Calculated properties

low-density a-InGaZnO₄ (ρ = 5.53 g/cm³), O atom (bonded to 1 In, 1 Ga and 1 Zn; 3.83 Å from the defect) at interstitial H (charge -1; as a hydroxyl; nearest metals Ga at 2.3 Å, Ga at 2.4 Å, Ga at 3.0 Å, Ga at 3.0 Å and Ga at 3.1 Å); r²SCAN (remark: such values missed their lab check; a learned potential made the glass; metals trap two of the electrons, and in HSE06 such forms are almost never as stable as charge +1; includes a lasting rearrangement of the glass); ¹⁷O C_Q -4.87 MHz; EFG asymmetry parameter η 0.76